Calculated properties

compound; space group; case; functional; remark; result
Ru(0001)-p(2×2)-O (θ = 1/4, hcp sites); -; "surface Ru atom (bonded to H and 9 Ru; 1.2 Å below the adsorbate-free surface's top heavy atom; one of 2 alike) beside reacted AsH3 (split into As (on Ru) and 3 × H (on Ru)), at a coverage of 0.99/nm²"; RPBE ΔSCF on r²SCAN+rVV10 geometries; "its lab check passed, but had no case like this; other products may be lower"; "ruthenium 3d5/2 electron binding energy below the Fermi level after calibration against a single experimental peak 279.54 eV; Ru 3d5/2 core-level shift with respect to the substrate line -0.45 eV"
amorphous In-Ga-O with In:Ga = 3:1; -; "Ga atom (bonded to 5 O; 2.79 Å from the defect) at interstitial H (charge -1; as H on metal; nearest metals In at 1.8 Å, In at 1.9 Å, Ga at 2.8 Å, Ga at 3.2 Å and In at 3.5 Å)"; DFT (r2SCAN); "such values missed their lab check; a learned potential made the glass; usually not the lowest form at this charge"; "nuclear quadrupole coupling constant C_Q of ⁷¹Ga -27.8 MHz; η (EFG) 0.40"
wurtzite ZnO; P63mc; Ag on Zn's site, charge 0, spin 1/2, about C3v symmetry, nucleus: Zn with 4 O at 1.96 to 2.00 Å, 3.26 Å from the atom with the most spin, mean of 3 alike; hybrid DFT (HSE06); the isotropic part lacks core polarization; "isotropic hyperfine coupling constant of ⁶⁷Zn -6.67 MHz; b(⁶⁷Zn) (hyperfine convention A∥ = a + 2b) -0.65 MHz"
cubic InP; F-43m; [100] tensile test under a steady hydrostatic tensile preload of 2 GPa, otherwise free to deform, stress and strain zeroed after preloading; DFT (r2SCAN); -; "true stress at 15% elongation 10.5 GPa; true stress at 17.5% elongation 12.2 GPa; true stress at 20% elongation 13.8 GPa; true stress at 22.5% elongation 15.2 GPa; true stress at 25% elongation 16.5 GPa; true stress at 27.5% elongation 17.4 GPa"
the gas-phase reaction SiI3OCH(CH2N(CH3)2)(CH3) → SiIOCH(CH2N(CH3)2)(CH3) + I2; -; -; optB88-vdW//PBE0-D3(BJ); not checked against measurements; ΔH_298K of reaction 191.0 kJ mol⁻¹
Σ59 (7-13)[11-2] symmetric tilt grain boundary in diamond-cubic C; -; -; DFT (r2SCAN); not checked against measurements; "γGB 4.537 J m-2; excess volume per unit area 0.23 Å"
α-cristobalite SiO2(101) with 4.9 F per nm²; -; "Cl atom (bonded to Hf; one of 4 alike) of intact adsorbed HfCl4, coverage 0.61 per nm²"; HSE06 ΔSCF on r²SCAN+rVV10 geometries; not checked against measurements; Cl 2p3/2 core-level shift with respect to Hf-bound Cl in gaseous HfCl4 -0.81 eV
t-HfO2 (110) slab in vacuum (P42/nmc, 6 cation layers); -; planes indexed in a 3.6 Å × 3.6 Å × 5.2 Å cell, peroxide-type O adatom coverage of 2 per 26 Å² cell on each face; r²SCAN+rVV10; not checked against measurements; "average bond distance in metal layer 1 counting inward from the surface (mean of top and bottom) 2.226 Å; average bond distance in metal layer 2 counting inward from the surface (mean of top and bottom) 2.137 Å; average bond distance in metal layer 3 counting inward from the surface (mean of top and bottom) 2.146 Å"